Crystal	Symmetry	Method	Result
YFeIr	Imma, #74	r2SCAN	electric field gradient V<sub>zz</sub> at Ir -25.0 ×10²¹ V/m²; (V<sub>xx</sub> − V<sub>yy</sub>)/V<sub>zz</sub> at the Ir site 0.39
CaRhPt	Imma, #74	r2SCAN	electric field gradient V<sub>zz</sub> at Pt -22.7 ×10²¹ V/m²; (V<sub>xx</sub> − V<sub>yy</sub>)/V<sub>zz</sub> at the Pt site 0.11
La<sub>5</sub>Pt<sub>2</sub>Ge<sub>5</sub>	C2/m, #12	r2SCAN	electric field gradient V<sub>zz</sub> at Pt 47.5 ×10²¹ V/m²; (V<sub>xx</sub> − V<sub>yy</sub>)/V<sub>zz</sub> at the Pt site 0.09
Rb<sub>2</sub>Pd<sub>2</sub>NpTe<sub>4</sub>	C2/m, #12	r2SCAN+rVV10	electric field gradient V<sub>zz</sub> at Rb -2.42 ×10²¹ V/m²; (V<sub>xx</sub> − V<sub>yy</sub>)/V<sub>zz</sub> at the Rb site 0.33; size of the Rb NMR quadrupolar coupling C<sub>Q</sub> 7.80 MHz; highest NQR transition frequency for Rb 3.97 MHz; electric field gradient V<sub>zz</sub> at Pd -8.03 ×10²¹ V/m²; (V<sub>xx</sub> − V<sub>yy</sub>)/V<sub>zz</sub> at the Pd site 0.90
V4AuGa	Cmmm	r2SCAN	electric field gradient V<sub>zz</sub> at Au -16.0 ×10²¹ V/m²; (V<sub>xx</sub> − V<sub>yy</sub>)/V<sub>zz</sub> at the Au site 0.02; size of the Au NMR quadrupolar coupling C<sub>Q</sub> 212 MHz; highest NQR transition frequency for Au 106 MHz
PdPtGa	Pnma, #62	r2SCAN	electric field gradient V<sub>zz</sub> at Pt 6.86 ×10²¹ V/m²; (V<sub>xx</sub> − V<sub>yy</sub>)/V<sub>zz</sub> at the Pt site 0.11
YIrP	P2<sub>1</sub>3, #198	r2SCAN	electric field gradient V<sub>zz</sub> at Ir 25.3 ×10²¹ V/m²; (V<sub>xx</sub> − V<sub>yy</sub>)/V<sub>zz</sub> at the Ir site 0.00; size of the Ir NMR quadrupolar coupling C<sub>Q</sub> 499 MHz; highest NQR transition frequency for Ir 249 MHz
SrAu<sub>2</sub>Ga<sub>2</sub>	I4/mmm, #139	r2SCAN	electric field gradient V<sub>zz</sub> at Au 3.42 ×10²¹ V/m²; (V<sub>xx</sub> − V<sub>yy</sub>)/V<sub>zz</sub> at the Au site 0.00